Relaxed structures from a DFT study of the aqueous cleavage of the Si-N bond of Si(OSi(OH)3)(OH)2-NHSiH3 (a cluster model of nitride with silica on it) by HF; 3 further explicit waters

They can include metastable forms and fragments. Learned potentials proposed many of the starting structures.

The reactants' complex (1 F, 16 H, 1 N, 9 O and 3 Si atoms, singlet), relaxed in B3LYP-D4 in a continuum of water:
30
pbc="F F F"
O 2.071 -0.228 -1.414
Si 1 -1.433 -1.061
O -0.179 -1.586 -2.164
O 1.732 -2.892 -1.053
O 0.424 -1.044 0.402
Si -0.269 -0.014 1.466
O 0.842 0.973 2.145
O -1.327 0.964 0.667
N -0.99 -1.008 2.641
Si -0.964 -2.743 2.727
F -1.053 2.547 -2.775
O -0.285 3.159 -0.597
O -2.136 0.24 -1.826
O 2.157 2.145 0.004
H 2.537 -0.248 -2.264
H -0.94 -0.951 -2.116
H 2.55 -3 -0.546
H 1.376 1.508 1.511
H -1.768 0.62 -0.15
H -1.52 -0.542 3.378
H -1.711 -3.133 3.947
H -1.607 -3.37 1.544
H 0.421 -3.27 2.811
H -0.683 2.839 -1.838
H -0.733 2.482 -0.032
H 0.675 2.942 -0.481
H -3.046 0.054 -2.108
H -1.864 1.064 -2.291
H 2.267 1.344 -0.559
H 3.021 2.582 0.032
